Task: estimate the r2SCAN result for Nb on Hf's site next to Si on Hf's site in monoclinic HfO2 in P21/c (net spin 1 μB at charge +2 and 0 μB at charge +1) (remark: the same atoms are lower as another defect; one charge would lose its carrier to a band; the host also self-traps holes; from an extrapolated curve; such barriers missed their lab check, and real ones can be far lower).
Answer: E_b,p (classical, CC diagram, q = +1 before capture) 0.30 eV and Marcus barrier for hole capture in charge state +1 0.32 eV

Q: What does rev-vdW-DF2 give for CO on S's site in free-standing monolayer 1T-HfS2 (remark: the same atoms are lower as another defect; one charge is never the lowest in HSE06 (negative U); such values missed their lab check)?
A: The trap level E_t − E_v (0/+1) is 0.36 eV, the trap depth E_c − E_t (0/+1) is 0.86 eV and the ε(+1/0) − E_vac is -6.16 eV.

Task: estimate the harmonic transition-state theory on r2SCAN+rVV10//rev-vdW-DF2 result for the reaction TiCpCl3* + SiH3* → TiCpCl2* + SiH3Cl* on Si/Ti-terminated Ti5Si3(0001) (remark: the same calculation in rev-vdW-DF2 missed its lab check on barriers; run without spin, with rev-vdW-DF2's change with spin added; the program warned about an electronic state).
Answer: log10 of the forward rate constant in s⁻¹ at 200 °C, per site at unit coverages -11.8, log10 of the forward rate constant in s⁻¹ at 300 °C, per site at unit coverages -7.5 and log10 of the forward rate constant in s⁻¹ at 400 °C, per site at unit coverages -4.5

Q: What does r2SCAN give for an O atom (neighbours Ga at 1.95 Å (which has 4 O), In at 2.23 Å (6 O), In at 2.24 Å (5 O), In at 2.35 Å (6 O); 2.42 Å from the defect) at an O vacancy (charge 0; the missing O was bonded to 2 In and 1 Ga; nearest metals In at 1.9 Å, In at 2.1 Å, Ga at 2.2 Å, In at 3.6 Å and In at 3.6 Å) in amorphous In-Ga oxide (In:Ga = 2:1) (remark: not checked against measurements; a learned potential made the glass; it may ionize in a larger cell; with the core hole its sign may differ)?
A: The initial-state O 1s binding energy relative to the average for oxygen in the defect-free film is 0.54 eV and the initial-state oxygen 1s core-electron binding energy minus that of the same atom without the defect is 0.54 eV.

Q: What does PBEsol on HSE06 geometries give for a Cd–Ca defect pair (CdGa–CaGa) in gallium nitride (GaN) (charge -1, spin 1/2, about Cs symmetry, nucleus: Ga with 4 N at 1.90 to 1.94 Å, 1.9 Å from the atom with the most spin, mean of 2 alike) (remark: the isotropic part lacks core polarization)?
A: The gallium-69 contact hyperfine constant is -62.6 MHz and the dipolar hyperfine coupling T(⁶⁹Ga) (A∥ = A_iso + 2T) is -1.52 MHz.

Task: estimate the rev-vdW-DF2 result for a bilayer of H-WSeTe (Se-W-Te from the bottom) on H-WSeTe (Te-W-Se from the bottom) sliding from AbA BaB to AbA CbC stacking (sites lettered from the bottom, anions in capitals) (remark: not checked against measurements).
Answer: lattice constant (fixed at the monolayer value) 3.414 Å

Q: What does harmonic transition-state theory on optB88-vdW//rev-vdW-DF2 give for the reaction H2* → 2 H* on Al/Co-terminated CoAl(110) precovered with 14.3 Al per nm² (supercell area of 0.91 nm²) (remark: the same calculation in rev-vdW-DF2 missed its lab check on clean surfaces' barriers; an adsorbed state may be short-lived)?
A: The log10 k_f(200 °C) in s⁻¹ is 3.4, the log10 k_f(300 °C) in s⁻¹ is 4.5 and the log10 k_f(400 °C) in s⁻¹ is 5.3.

Task: estimate the PBE0-D3(BJ)//ωB97X-D3(BJ) result for the reactant complex of the gas-phase abstraction Ru(cymene)(tmm) + CH3 → Ru(cyclo[C(CH(CH2)(CH3))CHCHC(CH3)CHCH])(tmm) + CH4 (doublet; cymene: p-cymene, tmm: trimethylenemethane) (remark: not checked against measurements).
Answer: 298 K enthalpy referenced to the isolated reactants -4.9 kJ mol⁻¹

Task: estimate the CCSD(T)//ωB97X-D3(BJ) result for Mg(OH)(CH3C(NCH3)2) + e⁻ → Mg(OH) + [CH3C(NCH3)2]⁺ (rearranged) + 2 e⁻, gas phase (Me-amd: N,N'-dimethylacetamidinato) (remark: not checked against measurements).
Answer: thermodynamic energy threshold E_thr at 0 K 12.66 eV

Task: estimate the PBEsol result for Mg-Sn co-doped wurtzite GaN with 16.7% Mg and 16.7% Sn on the cation sites (no applied stress, one SQS realization with cell contents Ga32Mg8Sn8N48) (remark: the same calculation in r2SCAN+rVV10 missed its lab check).
Answer: ε_∞,⊥ 6.42 and extraordinary component of the high-frequency dielectric tensor, E ∥ c 6.68

Task: estimate the RPBE on r2SCAN geometries result for vacancy-mediated migration of Au in zirconium carbide (ZrC) in Fm-3m (substitutional on the Zr site, paired with V_Zr) (remark: not checked against measurements; an upper bound; a lower path may be missing; activation energies built on it missed their lab check).
Answer: 3D migration barrier 5.21 eV and highest transition-state energy among the impurity hops, referenced to the ground-state impurity–vacancy complex 4.19 eV

Task: estimate the RPBE on r2SCAN geometries result for a W dopant on a Ta site (WTa) in tantalum nitride (TaN) in P-62m (lowest of the nonequivalent sites, elemental-reference or zero-vacancy-energy bounds for the rich limits, equilibrium with other compounds disregarded) (remark: not checked against measurements; may not be converged with the cell's size).
Answer: solution energy of W under Ta-rich conditions, relative to bulk W 1.81 eV and solution energy of W under N-rich conditions, relative to bulk W -0.15 eV

Task: estimate the r2SCAN + harmonic transition-state theory result for diffusion of interstitial He in titanium carbide (TiC) in Fm-3m (He replacing C at rest, the C atom kicked out, gas reference He at 1 bar, dilute, no compounds formed) (remark: not checked against measurements; reaching this path from the most stable site may cost more).
Answer: base-10 logarithm of the permeability in atoms per meter per second at 100 °C -65.9, base-10 logarithm of the permeability in atoms per meter per second at 400 °C -29.3 and base-10 logarithm of the permeability in atoms per meter per second at 800 °C -12.4

Task: estimate the rev-vdW-DF2//r2SCAN+rVV10 result for the etch step (*Ge)GeH2(OH) → *GeH + GeH(OH)(g) (GeH(OH) leaving) on Ge(111) with a monolayer of H (one on each outermost Ge atom) (cell area 1.25 nm²) (remark: r2SCAN+rVV10 missed its lab check on desorption).
Answer: energy of reaction to form the isolated products 1.41 eV

Q: What does HSE06 give for Ga-on-Hf substitutional defect near the amorphous HfO2/amorphous In3GaZn2O8 heterointerface (at a depth of 1.2 Å in amorphous HfO2 from interface 2, 6-fold coordinated by O) (remark: one site in one model; involves a charge at which the stack's own anions bond to each other; this method missed its lab check; includes rebonding)?
A: The ΔQ between the relaxed geometries of charge states +1 and -1 is 14.7 amu^½ Å.

Q: What does transition-state theory on PBEsol with r2SCAN+rVV10's prefactor give for the isolated Hf adatom on Os(0001) at an A step (square microfacet) (remark: the same calculation in r2SCAN+rVV10 missed its lab check on barriers)?
A: The hopping rate per path along the step edge, at its foot, at 25 °C is 0.047 s⁻¹, the hopping rate per path along the step edge, at its foot, at 100 °C is 27 s⁻¹, the hopping rate per path along the step edge, at its foot, at 250 °C is 38000 s⁻¹ and the hopping rate per path along the step edge, at its foot, at 400 °C is 2.1e+06 s⁻¹.

Task: estimate the HSE06 on r2SCAN geometries result for an O atom (bonded to 3 Ga; 2.45 Å from the defect) at interstitial H (charge -1; as H on metal; nearest metals Ga at 1.7 Å, In at 1.8 Å, Ga at 2.7 Å, In at 3.1 Å and Ga at 3.3 Å) in amorphous In-Ga oxide (In:Ga = 1:1) (remark: such values missed their lab check; a learned potential made the glass; usually not the lowest form at this charge; includes a lasting rearrangement of the glass).
Answer: C_Q (e²qQ/h) of ¹⁷O 5.05 MHz

Q: What does HSE06 ΔSCF give for an In atom (bonded to 3 O at 2.08 to 2.16 Å and 1 N at 2.16 Å; bonded to the added N; 6.0 Å into the amorphous InGa3Zn2O8 from the other interface) at an O vacancy with added N (charge -1; 6.2 Å into the amorphous InGa3Zn2O8 from the interface) in a stack of HfO2 on InGa3Zn2O8 (both amorphous) (remark: atoms' shifts narrowly missed their lab check; one small model of the interface; includes a wider rearrangement of the stack)?
A: The In 3d CLS vs. the same atom with the defect absent is -0.29 eV.

Task: estimate the ωB97M-V//r2SCAN+rVV10 result for the etch reaction CuCl(s) + PEt3(g) → CuCl(PEt3)(g) of bulk CuCl in F-43m (remark: only r2SCAN+rVV10 has a lab check's verdict).
Answer: overall ΔE per removed atom 0.03 eV

Task: estimate the ωB97M-V/C-PCM//B3LYP-D4 result for the Si-H bond of Si(SiH3)2(OH)-H, a model cluster for silicon, oxidized by aqueous H2O2 in the presence of F⁻ (multi-step oxidation pathway, 3 extra explicit waters, 1 mol L⁻¹ pre-associated etchant) (remark: this method missed its lab check; in ωB97M-V/SMD it lies below a neighboring minimum, so is no barrier from that side).
Answer: activation free energy ΔG‡ from the isolated reactants to TS1 at 25 °C (H transfer with formation of the Si-O bond) 41.8 kJ mol⁻¹

Task: estimate the HSE06+D3(BJ)//r2SCAN+rVV10 result for one palladium atom adsorbed on the bare (0001) face of β-phase Si3N4 (remark: the same calculation in r2SCAN+rVV10 missed its lab check on metal adatoms; the surface is metastable, as it has a lower form).
Answer: E_ads (vs. isolated atom, negative = bound) -3.753 eV

Task: estimate the r2SCAN molecular dynamics result for the P primary knock-on atom (PKA) in indium phosphide (InP) in F-43m (10.9 eV PKA bonded to 4 In, 144-atom supercell, 0 K, recoil along [0.75 0.4 1], 54° from the direction to a bonded neighbor, impact parameter 1.4 Å relative to the P atom 3.9 Å ahead, single trajectory) (remark: may be off, as a trajectory didn't conserve energy well).
Answer: PKA kinetic energy at t = 435.84 fs 0.17 eV, PKA kinetic energy at t = 654.97 fs 0.13 eV, PKA kinetic energy at t = 978.46 fs 0.14 eV and PKA kinetic energy at t = 1465.35 fs 0.66 eV

Q: What does harmonic transition-state theory on r2SCAN+rVV10//rev-vdW-DF2 give for F elimination from adsorbed TiF4 to adsorbed TiF3 on Al-terminated Al3Ti(110) already carrying 15.0 F/nm² (supercell area of 1.4 nm²) (remark: the same calculation in rev-vdW-DF2 missed its lab check on clean surfaces' barriers; the surface itself rearranges; an adsorbed state may be short-lived; the layer has a lower arrangement that the search missed; the layer rearranges into a higher form than its reference, and a lower one may exist; may include a further rebuilding of the surface; a lower path, on which other bonds change too, may exist; only an estimate, as no saddle converged; may be too fast, as any rise to the separated fragments isn't counted)?
A: The log10 k_f(200 °C) in s⁻¹ is -15.9, the log10 k_f(300 °C) in s⁻¹ is -11.1 and the log10 k_f(400 °C) in s⁻¹ is -7.7.

Q: What does r2SCAN+rVV10 give for the reaction Ge-Se + CH3OH → Ge-OCH3 + H-Se of one molecule with one Ge-Se bond in GeSe glass (3 typical bonds, averaged) (remark: barely checked against measurements; a learned potential made the glass; probably about 0.2 eV too low, to judge by coupled cluster on molecules; many such bonds gave no path; at some sites a higher saddle may lie on the way; at some sites it includes a lasting rearrangement of the glass)?
A: The transition-state energy relative to the gas-phase molecule and pristine glass is 2.30 eV.